crystal, case, method, remark, result
amorphous GaZnO_x (Ga/Zn = 1/1), "Zn atom (bonded to 4 O at 1.92 to 2.22 Å) (the lower in coupling of 2 such), defect-free, melt-quenched sample 5", DFT-r2SCAN, such values missed their lab check; a learned potential made the glass, quadrupole coupling C_Q of ⁶⁷Zn 27.6 MHz; field-gradient asymmetry η 0.29
amorphous In-Zn oxide (In:Zn = 2:1), "Zn atom (bonded to 4 O; 2.61 Å from the defect) at interstitial H (charge -1; as a hydroxyl; nearest metals In at 2.4 Å, In at 2.5 Å, Zn at 2.6 Å, In at 2.7 Å and In at 2.8 Å)", DFT-r2SCAN, "such values missed their lab check; a learned potential made the glass; it may ionize in a larger cell; metals trap two of the electrons, and in HSE06 such forms are almost never as stable as charge +1; includes a lasting rearrangement of the glass", quadrupole coupling C_Q of ⁶⁷Zn 25.8 MHz; field-gradient asymmetry η 0.53
amorphous phase of In-Ga-Zn-O with 1:3:6 cation stoichiometry, "Zn atom (bonded to 4 O at 1.90 to 2.02 Å), defect-free, melt-quenched sample 8", HSE06 on r2SCAN geometries, such values missed their lab check; a learned potential made the glass, quadrupole coupling C_Q of ⁶⁷Zn 14.8 MHz
amorphous GaZnO_x (Ga/Zn = 1/2), "Zn atom (bonded to 4 O; 2.66 Å from the defect) at interstitial H (charge +1; as a hydroxyl; nearest metals Zn at 2.4 Å, Ga at 2.4 Å, Zn at 2.5 Å, Zn at 2.7 Å and Ga at 2.9 Å)", HSE06 on r2SCAN geometries, such values missed their lab check; a learned potential made the glass, quadrupole coupling C_Q of ⁶⁷Zn 24.8 MHz
amorphous In-Zn oxide (In:Zn = 1:5), "Zn atom (bonded to 3 O; to 4 O without the defect; 3.51 Å from the defect) at an O vacancy holding one H (charge -1; as H on metal; the missing O was bonded to 1 In and 3 Zn; nearest metals Zn at 1.9 Å, Zn at 2.0 Å, Zn at 2.1 Å, In at 2.6 Å and Zn at 3.1 Å)", HSE06 on r2SCAN geometries, "such values missed their lab check; a learned potential made the glass; metals trap two of the electrons, and in HSE06 such forms are almost never as stable as charge +1", quadrupole coupling C_Q of ⁶⁷Zn 13.6 MHz
amorphous phase of In-Ga-Zn-O with 2:1:3 cation stoichiometry, "Zn atom (bonded to 3 O and 1 H; to 4 O without the defect; 1.72 Å from the defect) at an O vacancy holding one H (charge +1; as H on metal; the missing O was bonded to 1 Ga and 3 Zn; nearest metals Zn at 1.8 Å, Zn at 2.0 Å, Zn at 2.3 Å, Ga at 2.9 Å and Zn at 3.4 Å)", DFT-r2SCAN, such values missed their lab check; a learned potential made the glass, quadrupole coupling C_Q of ⁶⁷Zn -9.2 MHz; field-gradient asymmetry η 0.65
amorphous phase of In-Ga-Zn-O with 2:3:1 cation stoichiometry, "Zn atom (bonded to 4 O; 3.82 Å from the defect) at an O vacancy (charge +2; the missing O was bonded to 2 In and 2 Ga; nearest metals Ga at 2.4 Å, In at 2.5 Å, Ga at 2.6 Å, In at 2.9 Å and In at 3.6 Å)", HSE06 on r2SCAN geometries, such values missed their lab check; a learned potential made the glass, quadrupole coupling C_Q of ⁶⁷Zn 14.1 MHz
amorphous InZnO_x (In/Zn = 1/1), "Zn atom (bonded to 3 O; to 4 O without the defect; 2.56 Å from the defect) at interstitial H (charge +1; as a hydroxyl; nearest metals In at 2.6 Å, Zn at 2.6 Å, In at 2.6 Å, In at 2.7 Å and In at 3.2 Å)", DFT-r2SCAN, such values missed their lab check; a learned potential made the glass, quadrupole coupling C_Q of ⁶⁷Zn 57.0 MHz; field-gradient asymmetry η 0.14
amorphous GaZnO_x (Ga/Zn = 5/1), "Zn atom (bonded to 4 O at 1.92 to 2.13 Å), defect-free, melt-quenched sample 6", DFT-r2SCAN, such values missed their lab check; a learned potential made the glass, quadrupole coupling C_Q of ⁶⁷Zn 23.4 MHz; field-gradient asymmetry η 0.74
amorphous GaZnO_x (Ga/Zn = 1/5), "Zn atom (bonded to 4 O at 1.96 to 2.01 Å), defect-free, melt-quenched sample 6", HSE06 on r2SCAN geometries, "such values missed their lab check; a learned potential made the glass; the sign means little, as η is near 1", quadrupole coupling C_Q of ⁶⁷Zn -11.7 MHz
amorphous phase of In-Ga-Zn-O with 4:1:1 cation stoichiometry, "Zn atom (bonded to 4 O; 3.00 Å from the defect) at an O vacancy (charge +2; the missing O was bonded to 2 In and 1 Ga; nearest metals In at 2.3 Å, Ga at 2.6 Å, In at 2.8 Å, Zn at 3.0 Å and In at 3.8 Å)", LAK on r2SCAN geometries, such values missed their lab check; a learned potential made the glass, quadrupole coupling C_Q of ⁶⁷Zn -27.4 MHz
amorphous InZnO_x (In/Zn = 1/2), "Zn atom (bonded to 3 O and 1 H; to 4 O without the defect; 1.73 Å from the defect) at an O vacancy with one H 3.9 Å away (charge -1; as H on metal; the missing O was bonded to 1 In and 3 Zn; the metals nearest to the vacant site are In at 1.7 Å, Zn at 1.8 Å, In at 2.4 Å, In at 2.5 Å and Zn at 3.2 Å)", HSE06 on r2SCAN geometries, "such values missed their lab check; a learned potential made the glass; it may ionize in a larger cell; metals trap two of the electrons, and in HSE06 such forms are almost never as stable as charge +1; includes a lasting rearrangement of the glass", quadrupole coupling C_Q of ⁶⁷Zn 19.6 MHz